Computed values

gas-phase dissociative ionization e⁻ + ZnMe(SiCl3) → ZnMe + SiCl3⁺ + 2 e⁻ | B2GP-PLYP-D3(BJ)//ωB97X-D3(BJ) (remark: not checked against measurements) | reaction threshold energy from thermochemistry at 0 K 10.91 eV
amorphous In-Ga-Zn oxide (In:Ga:Zn = 4:2:3), O atom (neighbours Ga at 1.85 Å (which has 4 O), Zn at 1.99 Å (4 O), In at 2.20 Å (5 O), In at 2.54 Å (4 O); 3.18 Å from the defect) at an O vacancy (charge +1; the missing O was bonded to 2 In and 2 Zn; nearest metals In at 1.9 Å, Zn at 2.2 Å, In at 2.3 Å, Zn at 2.6 Å and In at 3.4 Å) | LAK on r²SCAN geometries (remark: not checked against measurements; a learned potential made the glass; this form is never the stable one in HSE06) | one-third of the trace of the ¹⁷O hyperfine tensor -91.0 MHz | smallest-magnitude principal value of the ¹⁷O hyperfine tensor -77.0 MHz | ¹⁷O hyperfine principal value (intermediate in magnitude) -77.0 MHz | ¹⁷O HFC tensor principal value of greatest magnitude -118 MHz
the reaction CH3CH2CH* → CH3CH2C* + H* on N-terminated ε-TaN(10-11) | r²SCAN+rVV10//rev-vdW-DF2 (remark: the same calculation in rev-vdW-DF2 missed its lab check) | activation energy from the adsorbed reactant 0.37 eV
non-crystalline In-Ga oxide of metal composition In:Ga = 2:1, O atom (bonded to 3 In and 1 Ga; 3.37 Å from the defect) at interstitial H (charge +1; as a hydroxyl; nearest metals Ga at 2.5 Å, Ga at 2.6 Å, Ga at 2.6 Å, In at 2.8 Å and In at 2.9 Å) | r²SCAN (remark: not checked against measurements; a learned potential made the glass; without the cell's charged background, about 0.2 eV higher per unit of positive charge; with the core hole its sign may differ) | initial-state O 1s binding energy relative to the average for oxygen in the defect-free film 0.01 eV | O 1s BE shift (initial state only, same atom, defective minus pristine) -0.06 eV
C1 Si1 (F4̄3m), In replacing Si at the coherent twin interface with (111) twin plane, rotational twin, charge state -1 | r²SCAN (remark: not checked against measurements) | dopant segregation energy at the site closest to the fault plane, taken from the side of the polar fault with the lower dopant energy, negative values meaning segregation is favored -0.027 eV
SiClI₂ adsorbed on δ-Ni₂Si(100) (b < a < c setting) with Ni termination | RPBE//rev-vdW-DF2 (remark: the same calculation in rev-vdW-DF2 missed its lab check; a bond is so stretched that an adsorbate may be little more than its pieces; some starts fell apart, so it may be short-lived) | formation energy referenced to gas-phase HCl, SiH₄, HI and H₂ -3.34 eV
hexagonal La₂O₃ (P3̄m1), manganese replacing lanthanum (MnLa), spin-polarized, total moment 1 μB at charge state +3 and 2 μB at charge state +2 | DD-r²SCAN (remark: the spin is unsure; may be a broken-symmetry spin state) | ΔQ (+3/+2) 3.57 amu^½ Å | maximum displacement of any atom between the q = +3 and q = +2 geometries 0.23 Å
gas-phase reaction GaF3(SMe2) → GaF3 + Me2S | a collision-limit estimate on ωB97M(2)//PBE0-D3(BJ) (remark: not checked against measurements) | log10 of the upper limit to the high-pressure-limit rate constant (s⁻¹) at 200 °C 3.5 | log10 of the upper limit to the high-pressure-limit rate constant (s⁻¹) at 300 °C 6.0 | log10 of the upper limit to the high-pressure-limit rate constant (s⁻¹) at 400 °C 7.7
SiOCH, modeled as methylated amorphous SiO₂ with 2.8 Si-CH₃ and 1.4 OH per nm², reaction O-H* + Mo(cht)(CO)3 → O-Mo(CO)3(cht·H)* (Mo(cht)(CO)3 = tricarbonyl(cycloheptatriene)molybdenum), supercell area of 1.45 nm² | r²SCAN+rVV10 (remark: this method missed its lab check on barriers; a lower path may exist; a structure isn't fully relaxed; one patch of a glass that a learned potential made; the slab may have a lower form) | surface reaction barrier starting from the adsorbed state 0.86 eV | transition-state energy relative to the separated reactants 0.04 eV
baddeleyite-type HfO₂, tungsten replacing hafnium (WHf), charge +1, spin 1/2, about C1 symmetry, nucleus: W with 7 O at 1.91 to 2.21 Å, part of the defect and with the most spin | DD-PBE0 on HSE06 geometries (remark: transition-metal guests' couplings missed their lab check; much of the isotropic part may be the PAW potential's error; the PAW potential made test molecules' isotropic parts too large; the orbital term is left out, and may be large; the isotropic part lacks core polarization) | ¹⁸³W isotropic hyperfine coupling constant -195 MHz
Zn in place of one Mo atom 0.6 Å below the Si-terminated Mo3Si(110) surface | rev-vdW-DF2 | vertical offset of Zn above the highest atoms of the clean substrate -0.41 Å | Δr(Zn) relative to the lattice site 0.25 Å | minimum Zn–Si interatomic distance 2.59 Å | minimum Zn–Mo interatomic distance 2.74 Å | partial charge on Zn from Bader analysis 0.23 e | maximal displacement magnitude among host atoms 0.05 Å
thallium copper sulfide TlCu₂S₂ (I4/mmm), r2SCAN lattice parameters and atomic positions | LAK | ρλ along the a axis at constant λ 16.5 ×10⁻¹⁶ Ω m² | ρ₀λ product along c (constant mean free path approximation) 63.7 ×10⁻¹⁶ Ω m² | ρλ product (constant mean free path, from the direction-averaged conductivity) 21.9 ×10⁻¹⁶ Ω m²
carbon–mercury neutral-atom pair in isolation, lowest electronic state found, relative to the separated-atom limit | scalar-relativistic PBE0 (remark: not checked against measurements) | energy relative to the separated atoms at R = 0.2 Å 7570.7 eV | energy relative to the separated atoms at R = 0.25 Å 4686.4 eV | energy relative to the separated atoms at R = 0.3 Å 3073.2 eV | energy relative to the separated atoms at R = 0.35 Å 2077.2 eV | energy relative to the separated atoms at R = 0.4 Å 1450.0 eV | energy relative to the separated atoms at R = 0.45 Å 1045.0 eV
thermal ALD of RuAl on Al-terminated RuAl(100) from Ru(acac)2(CO)2, then Al(C2H5)3, doses: 10 Pa for 2 s then 100 Pa for 10 s, with 5 s purges, acac: acetylacetonate | a mean-field microkinetic model on rev-vdW-DF2 (worse than guessing on published processes) (remark: this model missed its lab check; the model has no sink for the precursor's carbon, so any that stays limits growth; the cycles deposit an excess of the co-reactant's metal, off the film's composition, with solid Al2O3 favoured; the co-reactant alone keeps depositing its own metal) | net growth per cycle (GPC) of Al at 400 °C 21000 atoms/nm² | net growth per cycle (GPC) of Ru at 400 °C 0.16 atoms/nm²
hydroxylated m-ZrO₂(1̄11) with 4.5 bridging OH/nm², reaction C2H5O* → C2H4 + O* + H* at a full inhibitor layer of ethanol (bound by EtOH + OH* → C2H5O* + H2O; 4.5 per nm²), supercell area of 1.33 nm² | r²SCAN+rVV10 | r(H–O) for the bond formed, product structure 0.97 Å
aluminum nitride AlN, hafnium replacing aluminum (HfAl), +1 charge state, 1 × 10²⁰ defects per cm³, at 300 K within the relaxation time approximation, excluding scattering by free carriers | HSE06 (partly with r²SCAN force constants) + T-matrix and Boltzmann transport (remark: the same calculation in r2SCAN missed its lab check on dopants that give free carriers; the defect's scattering is probably a little low) | phonon frequency at 50% cumulative lattice thermal conductivity 7.1 THz | phonon mean free path at 50% cumulative thermal conductivity 45 nm
Rh2Si (Pnma), (101) surface, outer planes as cut: Rh/Si/Rh/Rh at depths of 0.0/0.4/0.6/0.8 Å, axes: 5.5 × 3.9 × 7.4 Å | r²SCAN+rVV10//rev-vdW-DF2 (remark: not checked against measurements) | work function Φ 4.8 eV
gas-phase dissociation AlMe2Et⁻ → AlMeEt⁻ + CH3 | ωB97M-V//ωB97X-D3(BJ) (remark: not checked against measurements; the ion is at best metastable) | ΔE_diss(0 K) 2.47 eV
bare Cu(111) versus amorphous SiO2 with 4.1 OH per nm², initial uptake of tetrakis(dimethylamido)hafnium after the inhibitor butyl(dimethylamino)dimethylsilane (100 Pa; a layer with a one-molecule gap in each cell wherever it stays), precursor at 10 Pa | transition-state theory on r²SCAN+rVV10 (no better than guessing on published processes) (remark: this method missed its lab check on sticking probabilities; first steps on ideal surfaces, not a film's selectivity; one patch of a glass that a learned potential made; the slab has a lower form; this approach missed its lab check on selectivity; uptake on Cu(111) is rough; uptake on SiO2 is rough) | log10(R_Cu(111)/R_SiO₂) for uptake at 150 °C -4.4 | log10(R_Cu(111)/R_SiO₂) for uptake at 250 °C -4.8
CH₃NH* → CH₃* + NH* on Si-terminated NbSi₂(101̄2) | rev-vdW-DF2 (remark: the surface itself rearranges) | C-N separation at the saddle point for the dissociating bond 2.10 Å | absolute value of the transition-state imaginary frequency, frozen slab 595 cm-1 | q_ads(TS), net Bader charge -0.96 e | ZPVE correction to the forward barrier height -0.16 eV
Mo((CH3)3CN)2(N(CH3)2)2 adsorbed on Mo(110) precovered with 3.4 N(CH3)2 per nm², A = 1.75 nm² | rev-vdW-DF2 | Bader net charge Q_ads -0.06 e | ΔΦ_ads -0.05 eV | highest harmonic vibrational frequency of the adsorbate 3035 cm-1
B1 N1 (F4̄3m), nickel interstitial (Niᵢ), charge state +2, 2 unpaired electrons, free-carrier scattering neglected | PBEsol (partly with r²SCAN force constants) + T-matrix and Boltzmann transport (remark: the same calculation in r2SCAN missed its lab check on dopants that give free carriers; the defect's scattering is probably a little low; leaves out scattering by the defect's spin or reorientation; rough, as a distortion around the defect is nearly unstable) | critical defect concentration for a 10% drop in κ_L at 300 K 1.7e+18 cm^-3 | critical defect concentration for a 50% drop in κ_L at 300 K 2.9e+19 cm^-3
amorphous In-Ga-Zn oxide (In:Ga:Zn = 5:1:6), Zn atom (bonded to 5 O; 2.54 Å from the defect) at interstitial H (charge -1; as H on metal; nearest metals In at 1.8 Å, Zn at 2.2 Å, Zn at 2.5 Å, Zn at 3.2 Å and In at 3.3 Å) | r²SCAN (remark: not checked against measurements; a learned potential made the glass; usually not the lowest form at this charge; without the cell's charged background, about 0.2 eV higher per unit of positive charge; with the core hole its sign may differ) | initial-state Zn 1s binding energy relative to the average for zinc in the defect-free film -0.27 eV | Zn 1s BE shift (initial state only, same atom, defective minus pristine) -0.07 eV
N-doped amorphous In-Zn-O (one N_O, In:Zn = 1:5), O site, original bond lengths 1.94 Å (Zn), 2.09 Å (In), 2.25 Å (In) | HISS (remark: a learned potential made the glass; not checked against measurements, and a related check on crystals missed; a single hole may be bound too weakly; one site in one model; may include the glass's own relaxation) | (0/+1) thermodynamic transition level below the conduction band edge 0.19 eV | (-1/0) thermodynamic transition level below the conduction band edge 1.09 eV | (0/+1) thermodynamic transition level above the valence band edge 2.84 eV | (-1/0) thermodynamic transition level above the valence band edge 1.94 eV